DFT results

reaction Ti(CH3)2Cp2(g) + 3/4 N2H4(g) → TiN(s) + 2 CpH(g) + 1/12 N2(g) + 2 CH3(g) + 1/3 NH3(g) / r2SCAN+rVV10//rev-vdW-DF2 (remark: this method missed its lab check, putting depositions too far uphill) / reaction energy from total electronic energies: 1.03 eV / reaction free energy at 200 °C with each gas at 1 bar: -1.33 eV / reaction free energy at 300 °C with each gas at 1 bar: -1.75 eV / reaction free energy at 400 °C with each gas at 1 bar: -2.16 eV
reaction Ni(dmap)2(g) + 2 SiH(CH3)3(g) → Ni(s) + 2 Si(CH3)3(OCH(CH2N(CH3)2)(CH3))(g) + H2(g), dmap: 1-dimethylamino-2-propoxide / optB88-vdW//rev-vdW-DF2 (remark: this method missed its lab check, putting depositions too far uphill) / reaction energy from total electronic energies: -2.32 eV / reaction free energy at 200 °C with each gas at 1 bar: -2.46 eV / reaction free energy at 300 °C with each gas at 1 bar: -2.49 eV / reaction free energy at 400 °C with each gas at 1 bar: -2.52 eV
reaction MoCl4(g) + 6 Si2Cl6(g) → MoSi2(s) + 10 SiCl4(g) / r2SCAN+rVV10//rev-vdW-DF2 (remark: this method missed its lab check, putting depositions too far uphill) / reaction energy from total electronic energies: -4.73 eV / reaction free energy at 200 °C with each gas at 1 bar: -6.07 eV / reaction free energy at 300 °C with each gas at 1 bar: -6.30 eV / reaction free energy at 400 °C with each gas at 1 bar: -6.52 eV
TiSi2(s) formation via TiBr4(g) + 6 SiH2I2(g) → TiSi2(s) + 4 SiBrI3(g) + 6 H2(g) / r2SCAN+rVV10//rev-vdW-DF2 (remark: this method missed its lab check, putting depositions too far uphill) / reaction energy from total electronic energies: 0.20 eV / reaction free energy at 200 °C with each gas at 1 bar: -1.01 eV / reaction free energy at 300 °C with each gas at 1 bar: -1.22 eV / reaction free energy at 400 °C with each gas at 1 bar: -1.45 eV
reaction 10 HfCp2Cl2(g) + 2 Si2Cl6(g) + 57/2 H2(g) → Hf5Si4(s) + 5 HfCl4(g) + 85/2 C2H2(g) + 15 CH4(g) + 12 HCl(g) / r2SCAN+rVV10//rev-vdW-DF2 (remark: this method missed its lab check, putting depositions too far uphill) / reaction energy from total electronic energies: 102.59 eV / reaction free energy at 200 °C with each gas at 1 bar: 70.91 eV / reaction free energy at 300 °C with each gas at 1 bar: 64.51 eV / reaction free energy at 400 °C with each gas at 1 bar: 58.15 eV
the reaction Ir(acac)3(g) + 18 HCOOH(g) → Ir(s) + 33 CO(g) + 39/2 H2(g) + 9 H2O(g), acac: acetylacetonate / r2SCAN+rVV10//rev-vdW-DF2 (remark: this method missed its lab check, putting depositions too far uphill) / reaction energy from total electronic energies: 41.44 eV / reaction free energy at 200 °C with each gas at 1 bar: 6.52 eV / reaction free energy at 300 °C with each gas at 1 bar: 0.49 eV / reaction free energy at 400 °C with each gas at 1 bar: -5.55 eV
reaction WH2Cp2(g) + 1/4 CH3CH(CH3)OH(g) → W(s) + 7/2 CH3CCH(g) + 1/4 CO(g) / r2SCAN+rVV10//rev-vdW-DF2 (remark: this method missed its lab check, putting depositions too far uphill) / reaction energy from total electronic energies: 5.14 eV / reaction free energy at 200 °C with each gas at 1 bar: 2.61 eV / reaction free energy at 300 °C with each gas at 1 bar: 2.11 eV / reaction free energy at 400 °C with each gas at 1 bar: 1.62 eV
the reaction 0.7234 W(s) + H2O2(g) → 0.04255 W17O47(s) + H2(g) / optB88-vdW//rev-vdW-DF2 (remark: not checked against measurements) / reaction energy from total electronic energies: -5.09 eV / reaction free energy at 200 °C with each gas at 1 bar: -4.98 eV / reaction free energy at 300 °C with each gas at 1 bar: -4.92 eV / reaction free energy at 400 °C with each gas at 1 bar: -4.87 eV
reaction 5 AlH3(N(CH3)3)(g) + ZrBr4(g) → ZrAl3(s) + 2 AlHBr2(g) + 5 N(CH3)3(g) + 13/2 H2(g) / optB88-vdW//rev-vdW-DF2 (remark: this method missed its lab check, putting depositions too far uphill) / reaction energy from total electronic energies: 1.22 eV / reaction free energy at 200 °C with each gas at 1 bar: -3.51 eV / reaction free energy at 300 °C with each gas at 1 bar: -4.41 eV / reaction free energy at 400 °C with each gas at 1 bar: -5.33 eV
reaction Co(iPr-amd)2(g) + 2 SiH3CH3(g) → CoSi2(s) + 2 HiPr-amd(g) + C2H4(g) + 3 H2(g), HiPr-amd: N,N'-diisopropylacetamidine, iPr-amd: N,N'-diisopropylacetamidinate / optB88-vdW//rev-vdW-DF2 (remark: this method missed its lab check, putting depositions too far uphill) / reaction energy from total electronic energies: -1.26 eV / reaction free energy at 200 °C with each gas at 1 bar: -3.17 eV / reaction free energy at 300 °C with each gas at 1 bar: -3.54 eV / reaction free energy at 400 °C with each gas at 1 bar: -3.92 eV
reaction 5 Mo(N(CH3)2)4(g) + Si3H8(g) → Mo5Si3(s) + 14 HN(CH3)2(g) + 6 CH3NCH2(g) / rev-vdW-DF2 (remark: this method missed its lab check, putting depositions too far uphill) / reaction energy from total electronic energies: -4.70 eV / reaction free energy at 200 °C with each gas at 1 bar: -14.55 eV / reaction free energy at 300 °C with each gas at 1 bar: -16.63 eV / reaction free energy at 400 °C with each gas at 1 bar: -18.67 eV
reaction 3 Hf(N(CH3)2)4(g) + SiCl4(g) → Hf2Si(s) + HfCl4(g) + 12 CH3NCH2(g) + 6 H2(g) / optB88-vdW//rev-vdW-DF2 (remark: this method missed its lab check, putting depositions too far uphill) / reaction energy from total electronic energies: 15.69 eV / reaction free energy at 200 °C with each gas at 1 bar: 3.53 eV / reaction free energy at 300 °C with each gas at 1 bar: 1.41 eV / reaction free energy at 400 °C with each gas at 1 bar: -0.71 eV
reaction TaI5(g) → TaI5(s) / RPBE//rev-vdW-DF2 (remark: this method missed its lab check, putting depositions too far uphill) / reaction energy from total electronic energies: 0.67 eV / reaction free energy at 200 °C with each gas at 1 bar: 1.62 eV / reaction free energy at 300 °C with each gas at 1 bar: 1.80 eV / reaction free energy at 400 °C with each gas at 1 bar: 1.98 eV
reaction W(s) + Si2H6(g) → WSi2(s) + 3 H2(g) / rev-vdW-DF2 (remark: not checked against measurements) / reaction energy from total electronic energies: -1.46 eV / reaction free energy at 200 °C with each gas at 1 bar: -2.42 eV / reaction free energy at 300 °C with each gas at 1 bar: -2.59 eV / reaction free energy at 400 °C with each gas at 1 bar: -2.77 eV
reaction 2 Ni(dmap)2(g) + 13 Al(CH3)2Cl(g) → Ni2Al3(s) + 7/2 Al(dmap)(CH3)2(g) + 1/2 Al(dmap)Cl2(g) + 6 Al(CH3)Cl2(g) + 13/2 C2H2(g) + 13 H2(g), dmap: 1-dimethylamino-2-propoxide / rev-vdW-DF2 (remark: this method missed its lab check, putting depositions too far uphill) / reaction energy from total electronic energies: 10.43 eV / reaction free energy at 200 °C with each gas at 1 bar: 0.82 eV / reaction free energy at 300 °C with each gas at 1 bar: -0.68 eV / reaction free energy at 400 °C with each gas at 1 bar: -2.21 eV
reaction Cu(P(CH3)3)Cp(g) + 2 AlH3(N(CH3)3)(g) → CuAl(s) + AlCp(g) + 2 N(CH3)3(g) + P(CH3)3(g) + 3 H2(g) / RPBE//rev-vdW-DF2 (remark: this method missed its lab check, putting depositions too far uphill) / reaction energy from total electronic energies: -0.48 eV / reaction free energy at 200 °C with each gas at 1 bar: -2.97 eV / reaction free energy at 300 °C with each gas at 1 bar: -3.45 eV / reaction free energy at 400 °C with each gas at 1 bar: -3.92 eV